| Compound | System | Method | Remark | Bader partial charge on the reacting Ru atom in the transition-state structure [e] | Bader partial charge on the reacting Si atom in the transition-state structure [e] | Bader partial charge on the reacting C atom in the transition-state structure [e] |
|---|---|---|---|---|---|---|
| bare Ru(0001) | reaction C3H8ClSi* → CH2* + C2H6ClSi* at a full inhibitor layer of chlorotrimethylsilane (bound by SiMe3Cl → SiC3H8Cl* + ½ H2; 2.5 per nm²), 1.57 nm² cell | r2SCAN+rVV10 | some of the layer's molecules broke further as it was packed | -0.03 | 2.79 | -1.09 |